Relaxed structures from a DFT study of C on Si's site next to N on C's site in SiC (P63mc); 4H polytype, on the hexagonal site of C and the quasi-cubic site of Si

They can include metastable forms, forms that only their symmetry keeps from distorting, and reference structures, such as a clean host or a free molecule. Many lattices were held, and may come from another functional. Learned potentials proposed many of the starting structures, and made any amorphous part.

A supercell with the defect (80 C, 1 N and 79 Si atoms, net moment 1 μB), relaxed in HSE06:
160
Lattice="-6.1558 10.6622 0 7.6948 -2.6655 -10.0772 -12.3116 -5.3311 0" pbc="T T T"
Si -0.004 -5.36 -10.054
Si -1.532 -2.669 -10.075
Si 1.581 -2.728 -10.064
Si -7.701 2.658 -10.073
Si -4.643 2.672 -10.054
Si -1.571 2.732 -10.064
C -3.519 5.076 -9.887
C -3.154 5.287 -8.379
C -6.156 -5.329 -8.187
C -3.084 -5.33 -8.184
C -7.694 -2.669 -8.187
C -4.617 -2.665 -8.184
C -1.542 -2.666 -8.184
C 1.533 -2.67 -8.189
C 4.619 -2.687 -8.234
C -9.236 -0.003 -8.189
C -6.161 -0.007 -8.182
C -3.081 -0.002 -8.185
C -0.002 -0.001 -8.191
C 3.078 -0.005 -8.194
C -4.639 2.646 -8.171
C -10.772 2.668 -8.193
C -7.703 2.66 -8.178
C -1.546 2.663 -8.189
C 1.535 2.666 -8.195
C -6.182 5.321 -8.171
C -0.02 5.346 -8.235
Si -4.621 -6.218 -7.555
Si -3.081 -3.554 -7.551
Si -0.008 -3.562 -7.557
Si -7.7 -0.895 -7.552
Si -4.62 -0.891 -7.55
Si -1.541 -0.889 -7.558
Si 1.538 -0.893 -7.566
Si 4.616 -0.901 -7.576
Si -9.241 1.773 -7.556
Si -3.088 1.774 -7.557
Si -0.004 1.778 -7.566
Si 3.077 1.775 -7.561
Si -4.647 4.424 -7.568
Si 1.524 4.446 -7.58
Si -1.578 4.453 -7.637
Si -3.088 7.07 -7.635
Si -0.003 7.108 -7.575
Si -6.155 -3.554 -7.548
Si -6.17 1.762 -7.542
Si -7.713 4.436 -7.542
C -7.693 -6.225 -5.672
C -9.23 -3.554 -5.661
C -3.077 -3.552 -5.652
C -10.784 -0.887 -5.68
C -7.699 -0.893 -5.654
C -4.617 -0.888 -5.651
C -1.538 -0.887 -5.663
C 1.54 -0.891 -5.671
C -12.312 1.779 -5.679
C -9.24 1.774 -5.66
C -3.082 1.777 -5.663
C -0.001 1.779 -5.671
C -10.776 4.445 -5.656
C -4.627 4.437 -5.667
C -1.56 4.455 -5.716
C -6.158 7.105 -5.664
C -3.078 7.086 -5.715
C -6.148 -3.549 -5.644
C -6.165 1.765 -5.642
C -7.71 4.441 -5.643
Si -1.542 2.677 -5.063
Si -3.085 5.328 -5.056
Si -0.012 5.334 -5.064
Si -4.61 7.989 -5.062
Si -1.542 7.988 -5.062
Si -6.153 -5.328 -5.027
Si -7.688 -2.665 -5.021
Si -4.604 -2.658 -5.014
Si -1.535 -2.663 -5.038
Si -9.241 -0.002 -5.042
Si -6.159 -0.014 -5.016
Si -3.075 0.003 -5.038
Si 0.003 0.002 -5.046
Si 3.08 -0.003 -5.046
Si -10.776 2.666 -5.041
Si -7.703 2.661 -5.026
Si -4.622 2.662 -5.038
Si 1.539 2.669 -5.047
Si -9.246 5.338 -5.017
Si -6.162 5.329 -5.038
C -9.229 -5.333 -3.155
C -10.763 -2.662 -3.154
C -12.312 0.003 -3.167
C -9.233 -0.003 -3.15
C 0.01 0.005 -3.157
C -13.847 2.666 -3.164
C -10.773 2.668 -3.15
C -1.531 2.68 -3.168
C -3.076 5.332 -3.162
C -4.603 7.993 -3.167
C -7.674 -2.666 -3.123
C -4.572 -2.64 -3.109
C -6.152 -0.025 -3.113
C -3.066 0.012 -3.149
C -7.7 2.662 -3.137
C -4.617 2.663 -3.147
C -12.302 5.346 -3.127
C -9.252 5.346 -3.114
C -6.159 5.33 -3.147
C -7.679 8 -3.148
Si -10.764 -4.438 -2.525
Si -7.697 -4.446 -2.508
Si -12.303 -1.768 -2.528
Si -9.222 -1.777 -2.514
Si -6.113 -1.811 -2.455
Si -3.023 -1.745 -2.492
Si -13.848 0.891 -2.529
Si -10.771 0.891 -2.525
Si -7.691 0.878 -2.511
Si -4.611 0.883 -2.519
Si -1.523 0.906 -2.529
Si -15.382 3.553 -2.527
Si -12.308 3.56 -2.52
Si -9.24 3.562 -2.511
Si -6.156 3.552 -2.519
Si -3.073 3.556 -2.527
Si -7.696 6.227 -2.518
Si -4.613 6.22 -2.527
Si -10.781 6.272 -2.456
Si -6.133 8.89 -2.528
N -2.808 -1.621 -0.741
C -10.761 -4.435 -0.626
C -12.297 -1.763 -0.628
C -9.22 -1.776 -0.618
C -13.845 0.89 -0.628
C -10.762 0.897 -0.625
C -7.669 0.858 -0.617
C -4.59 0.854 -0.626
C -1.509 0.924 -0.632
C -15.377 3.551 -0.626
C -12.305 3.562 -0.621
C -9.246 3.592 -0.617
C -6.154 3.553 -0.624
C -3.073 3.554 -0.628
C -13.868 6.207 -0.613
C -4.615 6.219 -0.628
C -7.71 6.26 -0.626
C -6.111 8.895 -0.632
C -6.043 -1.926 -0.512
C -10.844 6.389 -0.513
Si -12.295 -5.32 -0.01
Si -10.765 -2.662 0
Si -13.836 -2.649 -0.004
Si -12.303 0.007 -0.001
Si -3.023 -0.009 -0.046
Si -16.911 2.664 -0.004
Si -13.845 2.666 0
Si -10.772 2.674 0.001
Si -7.694 2.665 -0.002
Si -4.609 2.652 -0.006
Si -6.163 5.34 -0.006
Si -3.076 5.33 -0.004
Si -7.677 8.049 -0.047
